Q: What does r2SCAN give for an interstitial O2 molecule in amorphous In-Ga-Zn oxide (In:Ga:Zn = 4:1:1) (at a site beside a void where it rests at charge 0 as a triplet O2 molecule, with O bonded to Zn at 2.33 Å, and O bonded to no metal) (remark: a learned potential made the glass; not checked against measurements, and a related check on crystals missed; one site in one model)?
A: The effective correlation energy U is -0.13 eV.

Task: estimate the HISS result for O vacancy near the amorphous Al2O3/amorphous SiO2 interface (1.7 Å deep in the a-SiO2 layer measured from interface 1, bonded to 2 Si) (remark: one site in one model; not converged with the cell's size; the same calculation in HSE06 missed its lab check).
Answer: effective correlation energy U_eff at charge state +1 -0.61 eV

Q: What does HISS give for a regular Si-Si bond near the interface of SiO2 on Si(001) (model 2) (1.9 Å into the Si from interface 1, at a site bonded to 2 O + 2 Si) (remark: one site in one model; the same calculation in HSE06 missed its lab check)?
A: The effective correlation energy U_eff at charge state +1 is -1.23 eV.

Task: estimate the HSE06 (relaxed in HSE06) result for an interstitial O2 molecule in a-GaZnO with Ga:Zn = 1:1 (site bordering a void, geometry at charge 0: spin-triplet O2, one O without metal bonds, the other with d(O–Zn) = 2.39 Å) (remark: a learned potential made the glass; not checked against measurements, and a related check on crystals missed; one site in one model).
Answer: effective correlation energy U -0.22 eV

Task: estimate the HSE06 result for interstitial O in amorphous Ga-Zn oxide (Ga:Zn = 2:1) (at a site where it rests at charge 0 as a peroxide ion, with O bonded to Ga at 1.89 Å, Zn at 2.22 Å, and O bonded to Ga at 1.86 Å, Zn at 2.05 Å) (remark: a learned potential made the glass; not checked against measurements, and a related check on crystals missed; a single hole may be bound too weakly; one site in one model).
Answer: effective correlation energy U -0.63 eV

Task: estimate the HSE06 result for a peroxide O-O dimer (self-trapped holes, defect charge +2) in amorphous In-Zn-O (1:2 In:Zn) (on atoms within a few Å of an O site at the top of the valence band, originally bonded to Zn at 1.89 Å, Zn at 2.00 Å, In at 2.17 Å, In at 2.51 Å) (remark: a learned potential made the glass; not checked against measurements, and a related check on crystals missed; a single hole may be bound too weakly; one site in one model; includes a lasting rearrangement of the glass).
Answer: effective correlation energy U -0.59 eV

Q: What does HISS give for a-InGaZnO (In:Ga:Zn = 3:1:2) with one O atom replaced by N (3-fold O site, pre-defect bonds to In of 2.03/2.05/2.08 Å) (remark: a learned potential made the glass; not checked against measurements, and a related check on crystals missed; a single hole may be bound too weakly; one site in one model)?
A: The effective correlation energy U is 1.97 eV.

Q: What does r2SCAN give for a vacant O site near the interface of (001)-oriented monoclinic HfO2 on amorphous SiO2 (3.4 Å deep in the a-SiO2 layer measured from interface 1, bonded to 2 Si) (remark: one site in one model; the same calculation in HSE06 missed its lab check)?
A: The effective correlation energy U_eff at charge state +1 is -0.46 eV, the effective correlation energy U_eff at charge state 0 is 3.74 eV and the effective correlation energy U_eff at charge state -1 is -0.07 eV.

Task: estimate the r2SCAN result for a Ga dangling bond (backed by three N) near the interface of SiO2 on the polar faces of GaN (0.7 Å into the GaN from interface 1, the Ga face, (0001), of GaN against SiO2) (remark: one site in one model; the same calculation in HSE06 failed its lab check on Si and SiC).
Answer: effective correlation energy U_eff at charge state 0 0.76 eV

Q: What does TASK give for Zn-on-Al substitutional defect near the amorphous Al2O3/amorphous InGaZn4O7 heterointerface (5.2 Å deep in the a-Al2O3 layer measured from interface 1, bonded to 4 O) (remark: one site in one model; the same calculation in HSE06 missed its lab check)?
A: The effective correlation energy U_eff at charge state 0 is 0.09 eV.

Q: What does HISS give for the •Ga≡N3 defect near the Al2SiO5/GaN(0001) interface (interface 1 (Al2SiO5 on Ga-polar GaN(0001)), 0.8 Å into the GaN) (remark: one site in one model; the same calculation in HSE06 failed its lab check on Si and SiC)?
A: The effective correlation energy U_eff at charge state 0 is 0.72 eV.

Q: What does HISS give for N occupying the oxygen site in a-InGaZnO4 cooled from the melt at 3 K/ps (where the removed O had bonds to Zn (1.96 Å), Ga (2.02 Å) and In (2.19 and 2.26 Å)) (remark: a learned potential made the glass; not checked against measurements, and a related check on crystals missed; a single hole may be bound too weakly; one site in one model)?
A: The effective correlation energy U is -0.24 eV.

Task: estimate the TASK result for hydrogen interstitial near the heterointerface of an amorphous Al2O3 film on amorphous In3GaZn2O8 (on the a-In3GaZn2O8 side, 0.5 Å from interface 1, bonds: 1 O at charge +1, 1 Ga and 1 Zn at charge -1) (remark: one site in one model; the same calculation in HSE06 missed its lab check).
Answer: effective correlation energy U_eff at charge state 0 -3.97 eV

Q: What does TASK give for an O vacancy near the interface of SiO2 on 4H-SiC, polar (0001)/(000-1) faces (0.7 Å into the amorphous SiO2 from interface 2, the C face, (000-1), of 4H-SiC against SiO2, at a site bonded to 1 C + 1 Si) (remark: one site in one model; the defect moves or rebonds away from this site; the same calculation in HSE06 missed its lab check)?
A: The effective correlation energy U_eff at charge state -1 is -0.91 eV.

Q: What does HSE06 give for substitutional P on an In site near the Al2O3/InP(001) interface with In-terminated InP (0.9 Å into the InP from interface 1, the upper cation-terminated (001) face of InP against Al2O3, at a site bonded to 3 O + 2 P) (remark: one site in one model; a charge may be bound only by the small cell; this method missed its lab check)?
A: The effective correlation energy U_eff at charge state -1 is 0.42 eV.

Q: What does HSE06 give for a-InGaZnO (In:Ga:Zn = 3:2:1) with one O atom replaced by N (original O-site coordination: Ga, Zn and In at 1.82, 1.88 and 2.14 Å, respectively) (remark: a learned potential made the glass; not checked against measurements, and a related check on crystals missed; a single hole may be bound too weakly; one site in one model)?
A: The effective correlation energy U is -0.15 eV.

Q: What does DD-PBE0 give for interstitial O in amorphous In-Zn-O with an In/Zn atomic ratio of 2/1 (site with a peroxide configuration at q = 0, one O bonded to two In (2.11, 2.23 Å), the other to Zn (1.97 Å) and In (2.20 Å)) (remark: a learned potential made the glass; not checked against measurements, and a related check on crystals missed; a single hole may be bound too weakly; one site in one model)?
A: The effective correlation energy U is -0.77 eV.

Q: What does DD-PBE0 give for an interstitial O2 molecule in a-GaZnO with Ga:Zn = 5:1 (site: beside a void, form at q = 0: triplet O2, metal bonds: none on either O) (remark: a learned potential made the glass; not checked against measurements, and a related check on crystals missed; one site in one model)?
A: The effective correlation energy U is 0.09 eV.

Q: What does r2SCAN give for an interstitial O2 molecule in amorphous In-Ga-Zn oxide (In:Ga:Zn = 1:3:2) (site: beside a void, form at q = 0: triplet O2, metal bonds: none on either O) (remark: a learned potential made the glass; not checked against measurements, and a related check on crystals missed; one site in one model)?
A: The effective correlation energy U is 0.56 eV.

Task: estimate the HSE06 result for a peroxide O-O bond arising from self-trapping of holes (net charge +2) in amorphous In-Ga-Zn-O with [In]:[Ga]:[Zn] = 1:1:2 (location: within a few Å of O (VBM site), original bonds: Ga 1.82 Å, Zn 1.90 Å, Zn 2.03 Å, Zn 2.22 Å) (remark: a learned potential made the glass; not checked against measurements, and a related check on crystals missed; a single hole may be bound too weakly; one site in one model; includes a lasting rearrangement of the glass).
Answer: effective correlation energy U -0.18 eV

Task: estimate the HSE06 result for hydrogen interstitial near the heterointerface of an amorphous Hf0.5Zr0.5O2 film on amorphous SiO2 (on the a-Hf0.5Zr0.5O2 side, 4.5 Å from interface 1, bonds: 1 O at charge +2, 1 Hf and 1 Zr at charge -2) (remark: one site in one model; the H stays a proton, with its electrons on the stack's own atoms; this method missed its lab check).
Answer: effective correlation energy U_eff at charge state +1 5.03 eV

Q: What does HISS give for the H interstitial near the amorphous Al2O3/bixbyite In2O3(001) interface (site in a-Al2O3 at 4.9 Å from interface no. 2, bound to 1 O in the +1 state and to 2 Al in the -1 state) (remark: one site in one model; the same calculation in HSE06 missed its lab check)?
A: The effective correlation energy U_eff at charge state 0 is -3.12 eV.

Task: estimate the HISS result for a peroxide O-O dimer (self-trapped holes, defect charge +2) in amorphous In-Ga-O (3:1 In:Ga) (on atoms within a few angstroms of one oxygen site at the valence band top, originally bonded to indium atoms at 2.02, 2.05 and 2.10 Å) (remark: a learned potential made the glass; not checked against measurements, and a related check on crystals missed; a single hole may be bound too weakly; one site in one model).
Answer: effective correlation energy U -1.08 eV

Task: estimate the DD-PBE0 result for O at an interstitial site in amorphous In-Ga-Zn oxide (In:Ga:Zn = 2:1:3 at. ratio) (at a site where it rests at charge 0 as a peroxide ion, with O bonded to Zn at 2.14 Å, In at 2.27 Å, In at 2.34 Å, and O bonded to Zn at 2.06 Å, Zn at 2.07 Å, Ga at 2.23 Å) (remark: a learned potential made the glass; not checked against measurements, and a related check on crystals missed; a single hole may be bound too weakly; one site in one model; includes a lasting rearrangement of the glass).
Answer: effective correlation energy U -1.04 eV